Computed values

tetragonal In4CuAu [I422, No. 97]
functional: PBEsol
V/N: 20.4 Å3/atom

cubic Cd2MgTeO6 [Fm-3m, No. 225]
functional: r²SCAN
wavenumber of the lowest-lying optical phonon at the Brillouin zone centre (negative if imaginary): -311.0 1/cm

tetragonal NiLaPS [P4/nmm, No. 129]
functional: PBEsol
average DOS within approximately ±0.2 eV of the Fermi level: 0.671 states/eV per atom

WSeTe, 2D slab
functional: r²SCAN
a-axis lattice constant: 3.436 Å
average nearest-neighbor distance: 2.607 Å
thickness between the outermost atoms: 3.461 Å
minimum distance from Se to its nearest neighbors: 2.554 Å
first-shell Se bond distance (max.): 2.554 Å

KLaHf2O6 [Pmm2]
functional: SevenNet-0 (machine-learned potential)
Voigt–Reuss–Hill shear modulus: 72.26 GPa
Young's modulus (Voigt–Reuss–Hill average): 185.7 GPa
Poisson's ratio (Voigt–Reuss–Hill average): 0.285
aggregate compressional wave velocity VP: 5.691 km/s
speed of sound (shear waves, polycrystal): 3.120 km/s
elastic-constant Debye temperature TD: 428.5 K

SrCaHf2O6 [P4/mmm]
functional: r²SCAN
remark: doubtful: it includes the strain energy of another functional's geometry
ΔEf: -3.65 eV per atom

cubic Mn3NCl3 [Pm-3m, No. 221]
functional: PET-OMat-S (machine-learned potential)
ΔEf: -0.40 eV per atom

orthorhombic TiTaO4 [Cmmm, No. 65]
functional: PBEsol
average DOS within approximately ±0.2 eV of the Fermi level: 0.541 states/eV per atom
near-EF spin polarization: 40.87 %
maximum spin magnetic moment on a single atom: 0.429 Bohr magnetons

Zr2SSe3, 2D slab
functional: LDA
ionization energy: 6.60 eV

NbMoS4 [R3m], +1.6% uniaxial strain along [1-100]
functional: r²SCAN+rVV10
average DOS within approximately ±0.2 eV of the Fermi level: 0.410 states/eV per atom

orthorhombic AuMnNa4O5 [Cmcm, No. 63]
functional: r²SCAN
magnetic moment per atom: 0.36 μB per atom

tetragonal VCuKN2 [P-4m2, No. 115], -1.5% biaxial strain in the (001) plane
functional: r²SCAN
remark: doubtful
near-EF spin polarization: 87.54 %
maximum spin magnetic moment on a single atom: 1.099 Bohr magnetons

tetragonal SnF2
functional: PBEsol
remark: without LO-TO splitting
highest phonon wavenumber at q = 0 (without LO–TO splitting): 413 1/cm

tetragonal CoRuNbTi [P4mm, No. 99]
functional: PBE
ΔEf: -0.36 eV per atom

orthorhombic H2TeO4 [P2_12_12_1, No. 19]
functional: PBE0@PBE
calculated VBM–CBM gap: 4.23 eV

hexagonal InBNP [P-6m2, No. 187]
functional: rVV10
bulk elastic modulus: 64 GPa

α-KHF2, -1.5% uniaxial strain along [110]
functional: r²SCAN
calculated Eg (direct): 7.997 eV

Pb2Si3C5 [Cm]
functional: PBE
ΔEf: 0.55 eV per atom

tetragonal Ga2InB2As5 [I-4m2, No. 119]
functional: PBEsol
remark: without LO-TO splitting
highest phonon wavenumber at q = 0 (without LO–TO splitting): 580 1/cm

hexagonal MoW3S8 [P-6m2, No. 187]
functional: PBE+D3(BJ)
direction-averaged hole mass mh (harmonic mean): 0.674 m_0

Pb3GeSn2 [P3m1], at 2 GPa
functional: optB86b-vdW
average DOS within approximately ±0.2 eV of the Fermi level: 0.181 states/eV per atom

monoclinic GaAgSeTe [Cc, No. 9], -1.2% biaxial strain in the (001) plane
functional: HSE06@PBE
calculated VBM–CBM gap: 1.17 eV

trigonal Zn3CdMg2O6 [P3m1, No. 156], +2.4% biaxial strain in the (11-20) plane, other dimensions held
functional: HSE03
calculated Eg (direct): 2.464 eV

tetragonal ZrHfSi2O8 [I-4m2, No. 119], -1.2% uniaxial strain along [100]
functional: HSE06@PBE
calculated Eg (direct): 7.301 eV